Calculated properties

NaAgBr2 [P4/mmm, No. 123] was studied in r2SCAN, where its volume equals 25.0 Å³/atom.